We ran r²SCAN on r²SCAN+rVV10 geometries on a Cl atom (in Cl3Ti; bonded to Ti, and to 2 Hf of the surface) of the adsorbed product of the step TiCl3* → TiCl2* + Cl* (earlier: TiCl4 dissociates at its bond to Cl) on clean monoclinic HfO2(-111) slab (θ = 0.76 nm⁻²) (remark: the product may have lower forms) and found that its Cl Bader charge (ground state) is -0.72 e, its Bader charge on Cl in the core-hole state, including the charge of the hole is 0.00 e and its adsorbate's uptake of Bader electrons in response to core ionisation (overstates the charge transfer) is 0.20. We ran RPBE//r²SCAN+rVV10 on the ligand transfer F* + TaCl5 → Cl* + TaFCl4, which hands Cl to a top Al atom (originally bonded to 3 O and 3 F) on surface-fluorinated α-Al2O3(0001), 15.3 F nm⁻² (cell area 1.37 nm²) (remark: not checked against measurements; a surface atom is also pulled from its site; the product has a lower form) and found that its net reaction energy including product desorption, relative to the separated reactants is 1.65 eV and its desorption energy of the volatile product is -0.55 eV. When a Si vacancy near the HfO2/Si(001) interface (8.5 Å into the Si from interface 2, the lower (001) face of Si against HfO2, at a site bonded to 4 Si) is calculated with TASK (remark: one site in one model; one charge is only metastable; a nearby site is lower; a lower state of another sort isn't counted; the same calculation in HSE06 missed its lab check), the thermodynamic transition level ε(+2/+1) relative to the Si valence band maximum is -0.53 eV and the thermodynamic transition level ε(+1/0) relative to the Si valence band maximum is -0.17 eV. We ran transition-state theory on r²SCAN+rVV10 on the reaction Sn-O + CH3OH → Sn-OCH3 + H-O of one molecule with one Sn-O bond in a-SnO2 (one scissile bond of 1.92 Å selected for a low-lying transition state, with 6 O around the target Sn and 2 Sn around the leaving O, whose other bond is at 140° to it) (remark: not checked against measurements; a learned potential made the glass; other bonds change too; the search is unsure in glasses with a metal; rough, as the saddle's unstable mode wasn't resolved; the attacked bond doesn't fully break; no tunnelling or back reaction) and found that its log10 per-bond rate (s⁻¹, equilibrated with 1 bar of gas, 400 °C) is -6.6 and its log10 per-bond rate (s⁻¹, equilibrated with 1 bar of gas, 900 °C) is -2.8. When the etch step ClF3(g) → ClF (on 1 Si) + 2 F (each on 1 Si) (ClF3 breaking its Cl-F bond) on pristine β-Si3N4(0001) (in-plane cell area of 1.50 nm²) is calculated with RPBE//r²SCAN+rVV10 (remark: not checked against measurements; the surface is metastable, as it has a lower form), the relative energy of the product (separated reactants = 0) is -7.06 eV. We ran r2SCAN meta-GGA on the point defect Na_{i} in α-quartz SiO2 in P3221, No. 154 (charge +1, C1 but nearly C2 symmetry, atom: the defect's Na, with 6 O as neighbours) and found that its largest wavenumber from the one-atom partial Hessian (rest of the lattice frozen) is 399 cm^-1, its ν̃_E (intermediate-stiffness axis, all other atoms fixed) is 172 cm^-1 and its Einstein wavenumber along the softest principal axis (all other atoms fixed) is 150 cm^-1. We ran ωB97M-V/SMD//B3LYP-D4 on water attack on cluster-modeled CdS (Cd(OH)(H2O)2-SH) with Cd-S bond rupture in aqueous solution (model with 3 extra explicit waters, bond hydrolysis in pure water) (remark: this method missed its lab check; the change with temperature is unreliable; the metal has fewer neighbors than in many solids, so may react far more easily than its film; the metal may hold too few waters; ωB97M-V's barriers on metals are below measured ones) and found that its largest free energy barrier at 80 °C measured from the reactants or any preceding minimum is 69.4 kJ/mol, its log₁₀(k_TST/s⁻¹) per bond (pure H₂O, 80 °C) is 2.6, its largest free energy barrier at 160 °C measured from the reactants or any preceding minimum is 85.0 kJ/mol and its log₁₀(k_TST/s⁻¹) per bond (pure H₂O, 160 °C) is 2.7. When the reaction NH2N(CH3)2(g) → NH2* + N(CH3)2* (dissociative adsorption) at the two atoms of one dimer (bare As and bare As) on clean GaAs(001)-c(4×4)β (the dimer is the middle one of its block, 1.28 nm² cell) is calculated with r²SCAN+rVV10 (remark: other bonds change too), the R_N–As (product, shorter of two bonds formed) is 1.85 angstrom and the final-state N–As bond length (longer of the two bonds formed) is 1.85 angstrom. We ran r²SCAN ΔSCF on r²SCAN+rVV10 geometries on a Cl atom (in Cl3Si; bonded to Si; Cl-Si 2.02 Å) of the adsorbed product of the step Si2Cl6 → SiCl3* + SiCl3* (SiCl3 = trichlorosilyl) on Ru(0001), with a quarter layer of O in hcp hollows (2×2) (coverage 0.99 per nm²) (remark: its lab check passed, but had no case like this; the product may have lower forms) and found that its binding energy of the Cl 2p3/2 photoemission line (zero at the Fermi level, calibrated using one measured line) is 200.20 eV. We ran rev-vdW-DF2 on the band of the O-H stretch of weakly hydrogen-bonded OH bonded to In and Zn (one mode per cell) at the reacting site after the step O-H* + O-SiH2(NEt2)* → (O)2SiH2* + HNEt2 (earlier: SiH2(NEt2)2 binds at O-H and loses NEt2 as HNEt2) on a-InGaZnO4 with 6.9 surface OH sites per nm² (simulation cell of 1.2 nm²) (remark: such values missed their lab check in r2SCAN+rVV10; one small patch, and a learned potential made the glass; the product may have lower forms) and found that its harmonic vibrational frequency is 3532 cm^-1. When the C_{N}–Mg_{B} pair in cubic BN in F-43m, No. 216 (charge -1, spin 1/2, about C3v symmetry, nucleus: B with 4 N at 1.54 to 1.57 Å, 3.73 Å from the atom with the most spin, mean of 3 alike) is calculated with DD-PBE0 on HSE06 geometries, the isotropic ¹¹B hyperfine coupling constant is 6.44 MHz, the axial part b of the boron-11 hyperfine tensor (where A∥ = a + 2b) is 1.38 MHz, the ¹¹B nuclear quadrupole coupling eQV_zz/h is -0.19 MHz and the Voronoi atomic spin population ρ is 0.009 electrons. We ran harmonic transition-state theory on r²SCAN+rVV10//rev-vdW-DF2 on the reaction Al(CH3CH(CH2)CH3)2* + TiI4* → Al(CH3CH(CH2)CH3)2I* + TiI3* on Al-terminated Al3Ti(110) (remark: the same calculation in rev-vdW-DF2 missed its lab check on barriers; may include the slab's own magnetism) and found that its log10 of the forward rate constant in s⁻¹ at 200 °C, per site at unit coverages is 5.0, its log10 of the forward rate constant in s⁻¹ at 300 °C, per site at unit coverages is 6.2, its log10 of the forward rate constant in s⁻¹ at 400 °C, per site at unit coverages is 7.1 and its log₁₀(k_−1/s⁻¹), reverse step, per site with θ = 1 for each reacting adsorbate, T = 300 °C is 6.9. When gallium diffusion by exchange with a vacancy in tetragonal Al3Nb in I4/mmm, No. 139 (substitutional on the Al site, paired with an Al vacancy, chemical potentials limited by the elemental phases or spontaneous vacancy formation, competing compounds neglected) is calculated with optB86b-vdW on r²SCAN geometries (remark: the same calculation in r2SCAN missed its lab check; diffusion in real samples may be far faster), the Ea for diffusion, equilibrium cv, Nb-rich is 2.54 eV and the Ea for diffusion, equilibrium cv, Al-rich is 3.10 eV. When a Zn atom (bonded to 4 O at 1.95 to 2.00 Å) in amorphous gallium zinc oxide with an atomic Ga:Zn ratio of 1:5 (quenched structure 3, no defects) is calculated with r²SCAN with semicore states (remark: such values missed their lab check; a learned potential made the glass), the nuclear quadrupole coupling constant C_Q of ⁶⁷Zn is -19.2 MHz. When gaseous SbO2 (name: antimony dioxide) is calculated with binary-encounter-Bethe (BEB) theory on Hartree-Fock orbitals with an ωB97M-V threshold (remark: not checked against measurements), the electron-impact TICS at 100 eV is 6.93 Å², the electron-impact TICS at 200 eV is 5.62 Å², the electron-impact TICS at 500 eV is 3.37 Å² and the electron-impact TICS at 1000 eV is 2.06 Å². When GaAlAs2 (P-4m2) with Si on 6.25% of the As sites (1.4×10²¹ cm⁻³) (ordered alloy, periodic array of neutral dopants, at the undoped r2SCAN lattice, no spin-orbit coupling) is calculated with LAK on r²SCAN geometries (remark: not checked against measurements), the doping-induced shift of the lowest sublevel of the split valence band edge is -0.669 eV, the spectral weight (SW) of the lowest of the levels split from the top of the valence band is 8 %, the doping-induced shift of the second-lowest sublevel of the split valence band edge is 0.190 eV, the spectral weight of the second-lowest sublevel of the split valence band edge is 46 %, the ΔEVB of the third-lowest split valence band edge level on doping is 0.241 eV and the spectral weight of the third-lowest split valence-band-edge level is 45 %. We ran LAK on r²SCAN geometries on a Ga atom (bonded to 4 O; 3.06 Å from the defect) at interstitial H (charge -1; as H on metal; nearest metals Zn at 1.7 Å, Zn at 1.8 Å, Ga at 3.0 Å, Ga at 3.1 Å and Ga at 3.1 Å) in amorphous gallium zinc oxide with an atomic Ga:Zn ratio of 1:1 (remark: such values missed their lab check; a learned potential made the glass; usually not the lowest form at this charge) and found that its nuclear quadrupole coupling constant C_Q of ⁷¹Ga is -17.2 MHz. When the etch step (*Si)3Si(OH) + HF(g) + HF(g) → (*Si)3SiF + HF(g) + H2O(g) (HF replacing OH, with a second HF as the proton's relay) on OH-functionalized silicon (111) with a single Si-OH bond at each outermost atom (in-plane cell area of 1.15 nm²) is calculated with r²SCAN+rVV10 (remark: not checked against measurements), the E_coads (both molecules before reaction, negative when bound) is -1.69 eV, the energy of the separated products relative to the separated reactants is -0.31 eV, the reaction energy ΔEr (free reactants to adsorbed products, desorption excluded) is -1.75 eV and the total desorption energy of the two gaseous products is 1.44 eV. We ran RPBE at r²SCAN's lattice on P on Si's site next to a vacancy of Si in 4H-SiC in P63mc (4H polytype, charge -3, Cs symmetry, local vibrational mode: the 3rd highest of 3 found about its light atoms, mostly of atoms other than the defect's P, in a phonon gap) (remark: its lab check passed, but had no case like this; the defect has a further local mode, which wasn't calculated) and found that its harmonic frequency is 693 cm^-1. When gaseous Me2S2 (name: dimethyl disulfide) is calculated with binary-encounter-Bethe (BEB) theory on G0W0 levels//ωB97X-D3(BJ) (remark: not checked against measurements), the electron-impact ionisation rate coefficient for Maxwellian electrons at kT = 2 eV is 6e-16 m³/s, the electron-impact ionisation rate coefficient for Maxwellian electrons at kT = 3 eV is 4.1e-15 m³/s, the electron-impact ionisation rate coefficient for Maxwellian electrons at kT = 5 eV is 2.4e-14 m³/s and the electron-impact ionisation rate coefficient for Maxwellian electrons at kT = 10 eV is 1.1e-13 m³/s. We ran B3LYP-D4/C-PCM on the second transition state for Si-N bond cleavage in the silicon nitride cluster model SiF3-N(SiH3)2 by H3PO4 in water (no further explicit waters, etchant at 1 mol/L, associative path; at this point: H transfer) and found that its distance between the central Si and the leaving N is 1.794 angstrom and its magnitude of the imaginary vibrational frequency is 892 cm^-1. When an O atom (bonded to 1 Ga and 3 Zn; 3.01 Å from the defect) at an O vacancy with one H 2.4 Å away (charge -1; as H on metal; the missing O was bonded to 1 Ga and 3 Zn; the metals nearest to the vacant site are Zn at 1.6 Å, Ga at 1.8 Å, Zn at 2.0 Å, Zn at 2.5 Å and Zn at 3.5 Å) in amorphous gallium zinc oxide with an atomic Ga:Zn ratio of 1:2 is calculated with r2SCAN meta-GGA (remark: such values missed their lab check; a learned potential made the glass; metals trap two of the electrons, and in HSE06 such forms are almost never as stable as charge +1), the electric quadrupole coupling constant C_Q of the O-17 nucleus is 1.13 MHz and the ηQ is 0.59. When the gas-phase oxidative addition of GeH4 to Rh(CH2CHCH2)(CO)2 to form RhH(CH2CHCH2)(GeH3)(CO)2 is calculated with ωB97M-V//ωB97X-D3(BJ) (remark: this method missed its lab check on activation energies; part of the path wasn't followed, so the barrier may be higher), the enthalpy of the singlet transition state relative to the separated reactants at 298 K is 7.9 kJ/mol. We ran r2SCAN meta-GGA on a Zn atom (bonded to 4 O; 2.47 Å from the defect) at interstitial H (charge -1; as a hydroxyl; nearest metals Zn at 2.5 Å, In at 2.6 Å, In at 2.6 Å, Zn at 2.7 Å and In at 2.9 Å) in amorphous In-Zn oxide (In:Zn = 2:1) (remark: such values missed their lab check; a learned potential made the glass; it may ionize in a larger cell; metals trap two of the electrons, and in HSE06 such forms are almost never as stable as charge +1; includes a lasting rearrangement of the glass) and found that its nuclear quadrupole coupling constant C_Q of ⁶⁷Zn is 19.0 MHz and its ηQ is 0.85. When an O atom (bonded to 2 In and 2 Ga; 3.98 Å from the defect) at interstitial H (charge -1; as H on metal; nearest metals Ga at 1.7 Å, In at 2.1 Å, In at 2.1 Å, In at 2.9 Å and Ga at 3.2 Å) in amorphous 3:2:1 indium-gallium-zinc oxide is calculated with LAK on r²SCAN geometries (remark: such values missed their lab check; a learned potential made the glass; usually not the lowest form at this charge), the electric quadrupole coupling constant C_Q of the O-17 nucleus is -3.18 MHz. We ran HSE06-D3(BJ)//r²SCAN+rVV10 on the etch step (*Ge)3GeH + CF3(g) → (*Ge)3Ge• + CHF3(g) (CF3• taking H) on hydrogen-terminated germanium (111) with one Ge-H bond per top-layer atom (in-plane cell area of 1.25 nm²) (remark: this method missed its lab check on barriers; no saddle was found; semilocal DFT tends to lower or remove radicals' barriers; the barrier from the intact adsorbed state is unknown) and found that its overall activation energy (maximum energy rise from any state to any later state, desorption included) is 0.16 eV. We ran PBEsol on r²SCAN+rVV10 geometries on the Al(111)/w-AlN(0001)/Al(111) capacitor in short circuit (8 cation planes thick, fcc Al strained to fit the film, abrupt single-domain model, polarized from bottom to top, with one N vacancy in the layer of cation plane 7 from the bottom, one per 58 Å², neutral cell) (remark: not checked against measurements; an electrode reconstructed) and found that its uncorrected vacancy formation energy referenced to N2 at 0 K is 4.91 eV. We ran rev-vdW-DF2 on the transition state for B diffusion into Nb(110) (1.6 B/nm², most stable subsurface site at depth ≤ 2.15 Å ↔ most stable site at depth 2.15–4.3 Å) and found that its h_B above the clean-surface top atomic plane is -2.80 angstrom, its B–Nb NN distance is 2.13 angstrom and its Bader charge on B is -1.25 e. We ran binary-encounter-Bethe (BEB) theory on G0W0 levels//ωB97X-D3(BJ) on gaseous IrBr (name: iridium monobromide) (remark: not checked against measurements) and found that its electron-impact ionisation rate coefficient for Maxwellian electrons at kT = 2 eV is 7.4e-16 m³/s, its electron-impact ionisation rate coefficient for Maxwellian electrons at kT = 3 eV is 4.9e-15 m³/s, its electron-impact ionisation rate coefficient for Maxwellian electrons at kT = 5 eV is 2.5e-14 m³/s and its electron-impact ionisation rate coefficient for Maxwellian electrons at kT = 10 eV is 1.1e-13 m³/s. We ran DFT (PBEsol) on S migration by the interstitial mechanism in rhombohedral LaAlO3 in R-3c (path: the lowest for long-range travel along one line, charge +2) (remark: an unconfirmed saddle; not checked against measurements) and found that its E_mig is 1.83 eV. When interstitial B at the Σ9 (221)[1-10] symmetric tilt grain boundary in CsCl-type NiAl (one B atom per 0.25 nm² of boundary, pulled along its normal at 0 K with the lateral lattice held, 56-site bicrystal 4.0 Å across at its narrowest with boundaries 14 Å apart) is calculated with DFT (PBEsol) (remark: not checked against measurements; a lower structure of the boundary may exist; the boundary with B gave way in part first, so it may depend much on the loading steps), the relative change in theoretical tensile strength from the clean GB is -12.9 %. We ran r²SCAN+rVV10//rev-vdW-DF2 on the reaction Mo(PhEt)2* → Mo(PhEt)* + PhEt* on Mo(111) (PhEt: ethylbenzene) (remark: this method puts whole depositions too far uphill; an adsorbate's ring lies on the surface, and has nearly left its metal) and found that its energy change of the surface reaction, each species adsorbed on its own is -3.42 eV.